DFT results

DFT-LDA predicts that Pt2CuAl (space group P4/mmm) (+2.4% uniaxial strain along [001]) has a D(E) averaged from about 0.2 eV below to about 0.2 eV above EF of 0.203 states/eV per atom, an energy difference ΔE with respect to the unstrained lattice of 3.786 meV per atom and a σ (uniaxial, tension positive) of 3.680 GPa.
revTPSS gives Zn₃PBi (space group Pmm2, no. 25) a D(E) averaged from about 0.2 eV below to about 0.2 eV above EF of 0.244 states/eV per atom.
DFT (PBE) predicts that CoVSe4 (space group Cmmm) (on the lattice of CoVS4) has a D(E) averaged from about 0.2 eV below to about 0.2 eV above EF of 0.541 states/eV per atom.
DFT (PBE) gives Pt₃SeS₅ (space group P3m1, no. 156) ((0001) biaxial strain, ε = +1.5%) (remark: doubtful) a D(E) averaged from about 0.2 eV below to about 0.2 eV above EF of 0.070 states/eV per atom.
revTPSS predicts that Sb₂S₂Te (space group I4/mmm, no. 139) (remark: doubtful) has a D(E) averaged from about 0.2 eV below to about 0.2 eV above EF of 0.133 states/eV per atom.
DFT (PBE) predicts that TaMoS₂Se₂ (space group P3m1, no. 156) (-4.5% biaxial strain parallel to (0001), zero out-of-plane strain) has a D(E) averaged from about 0.2 eV below to about 0.2 eV above EF of 0.488 states/eV per atom.
r2SCAN meta-GGA predicts that In₂NP (space group P3m1, no. 156) ([11-20], [0001] shear strain component = +2.25%) has a D(E) averaged from about 0.2 eV below to about 0.2 eV above EF of 0.099 states/eV per atom.
DFT-LDA predicts that InGaPSb (space group Pm) (-0.75% biaxial strain in the (001) plane) has a D(E) averaged from about 0.2 eV below to about 0.2 eV above EF of 0.074 states/eV per atom.
PBE+rVV10L predicts that Si₂GeSn (space group P3m1, no. 156) ((11-20) biaxial strain, ε = +1.6%) has a D(E) averaged from about 0.2 eV below to about 0.2 eV above EF of 0.206 states/eV per atom.
rev-vdW-DF2 gives Rb2CdHfSe4 (space group P-6m2) (+0.75% biaxial strain in the (0001) plane) (remark: doubtful) a D(E) averaged from about 0.2 eV below to about 0.2 eV above EF of 0.547 states/eV per atom.
DFT (PBE) gives L12 ScAl₃ (space group Pm-3m, no. 221) a D(E) averaged from about 0.2 eV below to about 0.2 eV above EF of 0.341 states/eV per atom and an average Fermi velocity of 6.968 10⁵ m/s.
DFT-LDA gives intermetallic Ag₅CuBi₂ (space group Pmm2, no. 25) a D(E) averaged from about 0.2 eV below to about 0.2 eV above EF of 0.390 states/eV per atom.
WC gives Ta3Ga (space group Cmmm) a D(E) averaged from about 0.2 eV below to about 0.2 eV above EF of 0.857 states/eV per atom and an average Fermi velocity of 4.340 10⁵ m/s.
DFT-LDA predicts that tin tungsten telluride (SnWTe₄) (space group P-6m2, no. 187) ((0001) biaxial strain, ε = +1.5%) has a D(E) averaged from about 0.2 eV below to about 0.2 eV above EF of 0.381 states/eV per atom.
AM05 predicts that In₃AlNSb₃ (space group Pmm2, no. 25) ((001) biaxial strain, ε = -0.5%) has a D(E) averaged from about 0.2 eV below to about 0.2 eV above EF of 0.228 states/eV per atom.
PBE+D3 gives thallium indium telluride (TlInTe₃) (space group R3m, no. 160) a D(E) averaged from about 0.2 eV below to about 0.2 eV above EF of 0.500 states/eV per atom.
r2SCAN meta-GGA gives ReMoO6 (space group P4/mmm) (+2% uniaxial strain along [100]) a D(E) averaged from about 0.2 eV below to about 0.2 eV above EF of 0.159 states/eV per atom, an energy difference ΔE with respect to the unstrained lattice of 9.805 meV per atom and a σ (uniaxial, tension positive) of 11.36 GPa.
DFT (PBE) predicts that intermetallic TlIn₂ (space group P6/mmm, no. 191) (remark: doubtful) has a D(E) averaged from about 0.2 eV below to about 0.2 eV above EF of 0.526 states/eV per atom and an average Fermi velocity of 9.235 10⁵ m/s.
WC predicts that Pt₄SiPb₃ (space group Pm, no. 6) has a D(E) averaged from about 0.2 eV below to about 0.2 eV above EF of 0.385 states/eV per atom.
r2SCAN meta-GGA predicts that palladium nickel germanide (PdNiGe) (space group Amm2, no. 38) has a D(E) averaged from about 0.2 eV below to about 0.2 eV above EF of 0.256 states/eV per atom.
DFT (PBEsol) predicts that LiPtF6 (space group R-3) (+1.5% biaxial strain in the (0001) plane) has a D(E) averaged from about 0.2 eV below to about 0.2 eV above EF of 0.969 states/eV per atom, an energy difference ΔE with respect to the unstrained lattice of -0.282 meV per atom and an average of the two in-plane principal stresses (tension taken as positive) of 0.387 GPa.
DFT (PBE) gives intermetallic Ta₂ZnPb (space group Pmmm, no. 47) a D(E) averaged from about 0.2 eV below to about 0.2 eV above EF of 0.579 states/eV per atom.
DFT (PBEsol) gives dyscrasite (Ag₃Sb) (space group Pmm2, no. 25) a D(E) averaged from about 0.2 eV below to about 0.2 eV above EF of 0.282 states/eV per atom and an average Fermi velocity of 9.553 10⁵ m/s.
rev-vdW-DF2 predicts that tantalum molybdenum selenide (TaMoSe₄) (space group P-6m2, no. 187) has a D(E) averaged from about 0.2 eV below to about 0.2 eV above EF of 0.437 states/eV per atom.